orthorhombic B4 Mo1 [Immm, #71] | r²SCAN | ΔE_f: -0.17 eV per atom
CaIn4Pb5 [P4/mmm] | r²SCAN | ΔE_f: -0.15 eV per atom
ZnSi2S [R3m] | HSE06 | ΔE_f: -0.36 eV per atom
hexagonal ordered Zr0.75Ti0.25N [P-6m2, #187] | PBEsol | ΔE_f: -1.87 eV per atom
Na2NiHfO4 [P2/m] | r2SCAN+U | ΔE_f: -2.46 eV per atom
monoclinic Ag1 As1 P2 Si2 [Cc, #9] | r²SCAN | ΔE_f: -0.09 eV per atom
tetragonal Be2 Fe2 Ru1 Si3 [P4/mmm, #123] | r²SCAN | ΔE_f: -0.33 eV per atom
tetragonal Ir3 Si5 [P-4n2, #118] | PBEsol | ΔE_f: -0.26 eV per atom
orthorhombic Lu1 Nb1 O3 [Amm2, #38] | r2SCAN+rVV10 | ΔE_f: -3.35 eV per atom
tetragonal Be2 Ni2 P1 [I4mm, #107] | r²SCAN | ΔE_f: -0.28 eV per atom
IBr [Cmcm], no spin | HSE06+D3 | ΔE_f: -0.06 eV per atom; vs lab value: IBr (Cmc21): formation enthalpy -0.0544 eV/atom (298 K)
V6SiAs [Pm-3] | r²SCAN | ΔE_f: -0.53 eV per atom